Calculated properties

We ran rev-vdW-DF2 on the reaction Mo(N(CH3)2)2(NH2)* + H* → Mo(N(CH3)2)(NH2)* + HN(CH3)2* on Mo/N-terminated β-Mo2N(001) (remark: the saddle is only one stage's, and another may be higher; DFT didn't follow the whole path) and found that its breaking Mo-N bond distance at the TS is 2.27 Å, its dTS(N-H), forming bond is 1.33 Å, its TS imaginary mode frequency with a frozen slab (absolute value) is 1074 1/cm, its total net Bader charge of the adsorbed species in the TS geometry is -0.25 e and its change in forward activation energy on including zero-point energy is 0.03 eV.